First-principles data

crystal; space group; case; functional; remark; result
Hg₃Se₄Te₂Zn₃; Cm, monoclinic; (100)-plane biaxial strain: -1.6%; PET-MAD-S 1.6+D3(BJ) (machine-learned potential); -; "energy relative to the unstrained cell 3.248 meV/atom; mean in-plane stress, positive in tension -1.170 GPa"
Mg₄O₇Zn₃; R3̄m, rhombohedral; -3% biaxial strain in (0001), no Poisson relaxation; rigid-ion Morse (force field); -; "energy relative to the unstrained cell 24.57 meV/atom; mean in-plane stress, positive in tension -15.18 GPa"
InKS₂; Pna2₁, orthorhombic; (100)-plane biaxial strain: +2%; PET-OMAD-S+D3(BJ) (machine-learned potential); -; "energy relative to the unstrained cell 4.378 meV/atom; mean in-plane stress, positive in tension 1.296 GPa"
ordered Zn₀.₆Hg₀.₄S₀.₈Te₀.₂; Imm2, orthorhombic; +1.6% biaxial strain in (001), no Poisson relaxation; Stillinger-Weber (force field); -; "energy relative to the unstrained cell 6.472 meV/atom; mean in-plane stress, positive in tension 2.649 GPa"
MgZn5S6; C222; -2% uniaxial strain along [001]; PET-OMAD-S+D3(BJ) (machine-learned potential); -; "energy relative to the unstrained cell 1.079 meV/atom; uniaxial stress, positive in tension -0.898 GPa"
Cu2NiSn; P4/mmm; -1.5% uniaxial strain along [110]; CHGNet 0.3.0 (machine-learned potential); -; "energy relative to the unstrained cell 1.168 meV/atom; uniaxial stress, positive in tension -1.953 GPa"
Al₃PtTi₂; P6₃/mmc, hexagonal; +3% biaxial strain in (0001), no Poisson relaxation; EAM (force field); doubtful: it relaxed to a cell whose proportions differ from the given one's by over 8%; "energy relative to the unstrained cell 18.24 meV/atom; mean in-plane stress, positive in tension 5.645 GPa"
As₆Ga₇Sb; R3m, rhombohedral; (0001)-plane biaxial strain: +2%; BEEF-vdW; -; "energy relative to the unstrained cell 7.240 meV/atom; mean in-plane stress, positive in tension 2.331 GPa"
Al₂Ga₃N₄Sb; Cm, monoclinic; (001)-plane biaxial strain: +2%; PBEsol; doubtful; energy relative to the unstrained cell 6.582 meV/atom
CoFe₅MnNi; Immm, orthorhombic; (001)-plane biaxial strain: -3%; PBEsol; doubtful; energy relative to the unstrained cell 12.34 meV/atom
H₂LuO₂S₂Y; Pm, monoclinic; +2.4% biaxial strain in (001), no Poisson relaxation; PET-OMAD-S (machine-learned potential); -; "energy relative to the unstrained cell 7.593 meV/atom; mean in-plane stress, positive in tension 3.340 GPa"
ordered Ta₁.₅Nb₀.₅O₅; Cm, monoclinic; (001)-plane biaxial strain: +1.6%; PET-OMat-S+D3(BJ) (machine-learned potential); -; "energy relative to the unstrained cell 10.40 meV/atom; mean in-plane stress, positive in tension 7.264 GPa"
Hg3SSe2; P3m1; +2% uniaxial strain along [0001]; MACE-MPA-0 (machine-learned potential); -; "energy relative to the unstrained cell 2.017 meV/atom; uniaxial stress, positive in tension 1.108 GPa"
Hg₄Se₂Te₅Zn₃; R3m, rhombohedral; under +4.5% shear between [11̄00] and [0001]; BEEF-vdW; -; "energy relative to the unstrained cell 2.656 meV/atom; shear stress 0.580 GPa"
CGe₃Sn₄; P3m1, trigonal; under +1.8% shear between [0001] and [11̄00]; HISS; -; "energy relative to the unstrained cell 0.920 meV/atom; shear stress 0.660 GPa"
BaSrPdAg3Ga4; I212121; +4.5% uniaxial strain along [001]; PET-MAD-S 1.6 (machine-learned potential); -; "energy relative to the unstrained cell 5.224 meV/atom; uniaxial stress, positive in tension 1.584 GPa"
Ba₂Bi₂O₅; Ima2, orthorhombic; -4.5% biaxial strain in (001), no Poisson relaxation; r2SCAN; -; "energy relative to the unstrained cell 46.45 meV/atom; mean in-plane stress, positive in tension -8.961 GPa"
O₂Sc; C2/m, monoclinic; +2.4% biaxial strain in (001), no Poisson relaxation; PBEsol; doubtful: two programs disagree under PBEsol; energy relative to the unstrained cell 15.53 meV/atom
Fe₄ReV; F4̄3m, cubic; (001)-plane biaxial strain: +1%; PBEsol; -; "energy relative to the unstrained cell 3.352 meV/atom; mean in-plane stress, positive in tension 4.407 GPa"
hunchunite (Au₂Pb); -; (001)-plane biaxial strain: -1.5%; r2SCAN; -; "energy relative to the unstrained cell 3.424 meV/atom; mean in-plane stress, positive in tension -1.451 GPa"
SSeTi; -; 2D sheet, uniaxially strained in-plane by +4%, normal to a shortest lattice vector; PBEsol; -; "energy relative to the unstrained cell 10.58 meV/atom; uniaxial stress, positive in tension 2.700 N/m"
Cu; Fm3̄m, cubic; [001] axis strained uniaxially by +3%; EAM (force field); -; "energy relative to the unstrained cell 2.372 meV/atom; uniaxial stress, positive in tension 2.264 GPa"
PdSe₂; Pa3̄, cubic; under +3.6% shear between [110] and [001]; mBEEF; -; "energy relative to the unstrained cell 2.329 meV/atom; shear stress 1.013 GPa"
Ga₂Te₅; Cmc2₁, orthorhombic; [100] axis strained uniaxially by -0.8%; rev-vdW-DF2; -; "energy relative to the unstrained cell 0.363 meV/atom; uniaxial stress, positive in tension -0.445 GPa"